We ran r2SCAN meta-GGA on the (1 0 2) surface of InAuY2 in P4/mmm, no. 123 (Y termination above AuIn) and found that its work function is 3.5 eV. When Te on As's site in AuGeAs in C2 is calculated with HSE06 hybrid DFT, the transition level above valence band (+1/0) is 0.45 eV and the transition level below conduction band (+1/0) is 0.00 eV. We ran r²SCAN with HSE06 band edges on V(O) in Zr3O3N2 in Cmcm, no. 63 (site 8f at 0 0.04 0.12) (remark: further charges may be stable) and found that its unpaired electrons (charge +2) is 0.00, its unpaired electrons (charge +1) is 1 and its unpaired electrons (charge 0) is 0.00. We ran HSE06 hybrid DFT on V(Ca) in tilasite (CaMgAsO4F) and found that its transition level above valence band (+3/+1) is 0.76 eV, its transition level below conduction band (+3/+1) is 5.55 eV, its transition level above valence band (+1/-2) is 1.52 eV and its transition level below conduction band (+1/-2) is 4.79 eV. When the (10-10) surface of Zn3Sr4F14 in P-62m, no. 189 (Zn termination above 2 F, from the bulk band edges) is calculated with r2SCAN meta-GGA, the electron affinity is 1.8 eV. When the (1 0 0) surface of Al2O3 in Pbcn, no. 60 (O termination above Al) is calculated with r2SCAN meta-GGA, the outer atoms move out from slab middle (O) is -0.08 Å. When La(Ba) in SnTiBa2O6 in Fm-3m, no. 225 is calculated with r²SCAN with HSE06 band edges (remark: further charges may be stable), the emission width at 300 K (hole capture at charge 0) is 0.63 eV. We ran r2SCAN meta-GGA on the (Co_Sr + Sr_Co) defect complex in Co2SrAs2 in I4/mmm, no. 139 (charge: 0) (remark: ends as another defect, in which an exchanged atom lies far from the site that it was given) and found that its energy to exchange two nearby atoms is 4.51 eV. When the (31-42) surface of Sr6ScGaB6O18 in R-3, no. 148 (2 O termination above Sr2B3O4, from the bulk band edges) is calculated with r2SCAN meta-GGA, the ionization energy is 6.0 eV. We ran r2SCAN meta-GGA on CaTa2O6 in Pnma and found that its nearest neighbours (Ta–O) is 1.90 Å and its nearest neighbours (Ca–O) is 2.41 Å. We ran DD-RSH-CAM on V(O) in CaGe4O9 in C2, no. 5 (site 4c at 0.22 0.67 0.4) (remark: further charges may be stable) and found that its transition level above valence band (+2/0) is 4.68 eV and its transition level below conduction band (+2/0) is 2.46 eV. We ran r²SCAN with HSE06 band edges on F(Se) in ordered Cd0.125Zn0.875Se in F-43m, no. 216 (site 16e at 0.87 0.87 0.87) and found that its zero phonon line (hole capture at charge -1) is 1.54 eV, its relaxation energy (hole capture at charge -1) is 0.49 eV, its mean phonon energy (hole capture at charge -1) is 21 meV, its lower bound on the Huang Rhys factor (hole capture at charge -1) is 23.7, its classical barrier to nonradiative capture (hole capture at charge -1) is 0.56 eV and its emission peak if radiative (hole capture at charge -1) is 1.05 eV. When the (1 0 -1) surface of monoclinic AgSCN (a half-occupied layer of Ag2N2 termination above C) is calculated with r2SCAN meta-GGA, the surface energy is 0.1 J/m2. We ran HSE06 hybrid DFT on vanadium on the gallium site in VGaO4 in C2/m, no. 12 (remark: further charges may be stable) and found that its transition level above valence band (+2/0) is 2.10 eV, its transition level below conduction band (+2/0) is 1.61 eV, its transition level above valence band (0/-1) is 2.89 eV and its transition level below conduction band (0/-1) is 0.82 eV. When the (1 0 0) surface of Mo2YCsO8 in P2/c, no. 13 (a half-occupied layer of Cs termination above O) is calculated with r2SCAN meta-GGA, the surface energy is 0.2 J/m2. When Al(i) in mullite-type Al4Bi2O9 (in the growth that favours it most) is calculated with r²SCAN with HSE06 band edges (remark: further charges may be stable), the formation energy with Fermi level at valence band top (charge +3) is -2.63 eV, the formation energy with Fermi level at valence band top (charge +2) is 0.11 eV and the formation energy with Fermi level at valence band top (charge +1) is 2.96 eV.